Calculated properties

Ru(PF3)5/N2O thermal ALD process for Ru on Ru(0001), doses: 10 Pa for 2 s then 100 Pa for 10 s, with 5 s purges by a mean-field microkinetic model on r²SCAN+rVV10//rev-vdW-DF2 (worse than guessing on published processes) (remark: this model missed its lab check; self-limited growth) → net Ru growth per cycle (300 °C) 0.27 atoms/nm², net Ru growth per cycle (400 °C) 1.8 atoms/nm²